acetylacetone (enol) adsorbed on Mo(110), with half a layer of O in threefold hollows (2×1), molecularly adsorbed at 0.89 per nm² by RPA@PBEsol//r2SCAN+rVV10 (remark: not checked against measurements; at best metastable, as a reacted form is lower in r2SCAN+rVV10) -> E_slab+ads − E_slab − E_ads,free -1.01 eV
α-Al₂O₃ (R3̄c), nearest-neighbor Oᵢ–Oᵢ pair, charge +2, spin 1, about C1 symmetry, nucleus: O with 1 O at 1.38 Å and 2 Al at 1.83 to 1.87 Å, 3.19 Å from the atom with the most spin by hybrid DFT (HSE06) -> smallest-magnitude principal value of the ¹⁷O hyperfine tensor 3.37 MHz, ¹⁷O principal hyperfine coupling constant (middle by magnitude) 7.95 MHz, ¹⁷O HFC principal value Aii (greatest in magnitude) -15.7 MHz, A_iso^core(¹⁷O) 3.82 MHz
VSi2 (P6222), antisite disorder, long-range order parameter 0.76, where 1 is ordered and 0 random, atoms at rest, averaged over directions by r2SCAN + Kubo-Greenwood on PBEsol geometries (remark: not checked against measurements; the host has few or slow carriers, so it may be off severalfold) -> residual resistivity ρ0 212 μΩ-cm
zinc-blende BN, nearest-neighbor Hᵢ–C_B pair, charge +1, C3v symmetry, local vibrational mode: the only one, mainly a stretch of N-H by DFT (r2SCAN) -> fraction of the mode's kinetic energy localized on the defect's H atom 0.95, fraction of the mode's kinetic energy on one N atom 1.05 Å from the defect H atom 0.04, displacement angle θ relative to ⟨111⟩ (defect H) 0 °
the gas-phase reaction Rh(iPr-amd)3 + NH3 → Rh(NH2)(iPr-amd)2 + HiPr-amd, iPr-amd: N,N'-diisopropylacetamidinato by r2SCAN-D4//PBE0-D3(BJ) (remark: not checked against measurements) -> molar enthalpy of reaction, Δ_rH_m, at 298 K 121.8 kJ mol⁻¹
an extra Mg atom in amorphous Ta50N32O18, relaxed from the largest voids, mean over sites by RPBE on r2SCAN geometries (remark: not checked against measurements; a learned potential made the glass; the glass settled further at some sites) -> formation energy with μ_Mg = E(bulk Mg) -0.82 eV
the gas-phase dissociative ionization e⁻ + ZnEt2(PMe3) → ZnEt(PMe3)⁺ + C2H5 + 2 e⁻ by PBE0-D3(BJ)//ωB97X-D3(BJ) (remark: not checked against measurements) -> 0 K thermochemical threshold energy 7.08 eV
gas-phase DEA channel TaCl₄(NH₂) + e⁻ → TaCl₄⁻ + NH₂ by PBE0-D3(BJ)//ωB97X-D3(BJ) (remark: not checked against measurements; a ground state's spin is unsure) -> 0 K thermochemical threshold energy 1.79 eV
Si dangling bond back-bonded to two N and one O near the Si₂N₂O/Si(001) interface, 3.4 Å into the amorphous Si2N2O from interface 2, total charge 0, reaction: Si-H + HF → Si-F + H2 by r2SCAN+rVV10 (remark: one path at one site in one model; not checked against measurements) -> transition state (TS) energy with the non-interacting neutral passivated defect and HF gas molecule as the reference 1.28 eV, ΔE of the final state (reference: passivated site alone at q = 0 and free HF) -0.91 eV, reaction energy referenced to isolated reactants, with the products fully separated -1.06 eV
tetragonal perovskite BaTiO₃, Al_Ti, Δμi = 0 for all elements, relative to the elemental phases by hybrid DFT (HSE06) (remark: the perfect host is probably unstable at 0 K; a hybrid suits this metal reservoir poorly; not checked against measurements) -> energy of defect formation with the Fermi level at the gap centre 2.49 eV, energetically most favorable charge state, Fermi level halfway between VBM and CBM -1 e, charge-state +1 formation energy (EF at the VB maximum) 2.79 eV, charge-state -1 formation energy (EF at the VB maximum) 4.17 eV
reaction of adsorbed cyclo[CH₂CHCHCHCH₂CHCHCH] with adsorbed O to adsorbed cyclo[CCHCH₂CHCHCHCH₂CH] and OH on Rh(111) by RPBE//rev-vdW-DF2 (remark: not checked against measurements) -> reaction energy E_rxn, non-interacting separate adsorbates 0.41 eV
Pca2_1 ZrO₂:(Gd,Ga) with 3.12% Gd and 3.12% Ga on the cation sublattice and 1.56% charge-compensating V_O on the O sublattice, cell and ions relaxed to zero stress, single Zr₃₀GdGaO₆₃ SQS cell, single-domain state, 1 along the long axis, 3 along P measured from the fluorite phase by DFT (r2SCAN) (remark: not checked against measurements) -> piezoelectric constant e33 -1.17 C m⁻², piezoelectric constant e31 -1.40 C m⁻², piezoelectric constant e32 -1.66 C m⁻², piezoelectric constant e15 -0.15 C m⁻², piezoelectric constant e24 0.83 C m⁻²